Simulation summary

| Compound | System | Theory | Remark | Result |
|---|---|---|---|---|
| native oxide of tungsten, modeled as amorphous WO<sub>3</sub> with 4.1 OH per nm² | inhibitor layer of (dimethylamino)trimethylsilane (bound by SiMe3(NMe2) + H* → SiC3H9* + C2H7N), 1.46 nm² supercell | optB88-vdW//r²SCAN+rVV10 | r2SCAN+rVV10 missed its lab check on layers' densities and losses; one patch of a glass that a learned potential made; sensitive to the site | saturation coverage θ<sub>sat</sub> (filled until no sites remain or further molecules gain over 1.0 eV less than the first) 2.7 molecules per nm² |
| clean Ru(0001) | inhibitor layer of diethyl sulfide (bound by Et2S → C2H5S* + C2H5*), 1.57 nm² supercell | rev-vdW-DF2//r²SCAN+rVV10 | r2SCAN+rVV10 missed its lab check on layers' densities and losses; this form may be reached only by further steps | saturation coverage θ<sub>sat</sub> (filled until no sites remain or further molecules gain over 1.7 eV less than the first) 2.5 molecules per nm² |
| a-HfO<sub>2</sub> with a surface OH coverage of 6.7 per nm² | inhibitor layer of benzenethiol (bound by PhSH + OH* → C6H5S* + H2O), 1.19 nm² supercell | r²SCAN+rVV10 | this method missed its lab check on layers' densities and losses; one patch of a glass that a learned potential made; the full layer is unfavourable at 200 °C and 100 Pa | saturation coverage θ<sub>sat</sub> (filled until no sites remain or further molecules gain over 0.7 eV less than the first) 4.2 molecules per nm² |
| bare W(110) | inhibitor layer of methanethiol (bound by MeSH → CH3S* + ½ H2), 1.48 nm² cell | r²SCAN+rVV10 | this method missed its lab check on layers' densities and losses; its electronic state is in doubt | saturation coverage θ<sub>sat</sub> (filled until no sites remain or further molecules gain over 2.0 eV less than the first) 8.1 molecules per nm² |
| bare TiN(100) | inhibitor layer of 1,2,4-triazole (bound by triazole → C2H2N3* + ½ H2), 1.78 nm² cell | optB88-vdW//r²SCAN+rVV10 | r2SCAN+rVV10 missed its lab check on layers' densities and losses | saturation coverage θ<sub>sat</sub> (filled until no sites remain or further molecules gain over 1.2 eV less than the first) 5.6 molecules per nm² |
| SiOCH, modeled as methylated amorphous SiO<sub>2</sub> with 2.8 Si-CH<sub>3</sub> and 1.4 OH per nm² | inhibitor layer of octylphosphonic acid (bound by OctPO3H2 + OH* → PC8H18O3* + H2O), 1.45 nm² supercell | optB88-vdW//r²SCAN+rVV10 | r2SCAN+rVV10 missed its lab check on layers' densities and losses; another form might fill its gaps; one patch of a glass that a learned potential made; the slab may have a lower form | saturation coverage θ<sub>sat</sub> (filled until no sites remain or further molecules gain over 0.7 eV less than the first) 0.7 molecules per nm² |
| a-Al<sub>2</sub>O<sub>3</sub> with a surface OH coverage of 7.2 per nm² | inhibitor layer of N,N-dimethylaniline (bound by PhNMe2 → PhNMe2*), 1.11 nm² supercell | r²SCAN+rVV10 | this method missed its lab check on layers' densities and losses; another form might fill its gaps; one patch of a glass that a learned potential made; the slab has a lower form; this layer may not form | saturation coverage θ<sub>sat</sub> (filled until no sites remain or further molecules gain over 0.5 eV less than the first) 0.9 molecules per nm² |
| amorphous Ta2O5 with 4.7 OH per nm² | inhibitor layer of trimethoxy(propyl)silane (bound by Si(nPr)(OMe)3 + H* → SiC5H13O2* + CH4O), 1.27 nm² cell | optB88-vdW//r²SCAN+rVV10 | r2SCAN+rVV10 missed its lab check on layers' densities and losses; one patch of a glass that a learned potential made; the slab has a lower form | saturation coverage θ<sub>sat</sub> (filled until no sites remain or further molecules gain over 0.5 eV less than the first) 1.6 molecules per nm² |